When NbMo3 (P42/mmc) is calculated with PET-MAD-S 1.6 (machine-learned potential), the minimum optical phonon frequency ω_min at the Γ point (imaginary modes negative) is 127.1 cm-1. We ran vdW-DF-cx on iridium diarsenide (P2_1/c) (on the lattice of CoAs2) and found that its calculated direct band gap is 1.251 eV. When CdAl4N4Te (R3m) is calculated with mBEEF, the density of electronic states g(E) within roughly 0.2 eV on either side of the Fermi level is 0.130 states/eV per atom. We ran MEAM (force field) on D022 VPt3 (+1.5% uniaxial strain along [110], other dimensions held) and found that its minimum optical phonon frequency ω_min at the Γ point (imaginary modes negative) is 115.0 cm-1. When Mg2SiGeO6 (R3) is calculated with PET-OMAD-S (machine-learned potential), the bulk modulus K is 184 GPa. We ran DFT (r2SCAN) on strontium pyroniobate (C2/m) and found that its bulk modulus K is 81 GPa. We ran HISS on Pb4Te4SeS (P2/m) and found that its calculated energy gap is 0.00 eV. We ran DFT (LDA) on eta-AuSn4 (Ccce) and found that its density of electronic states g(E) within roughly 0.2 eV on either side of the Fermi level is 0.449 states/eV per atom.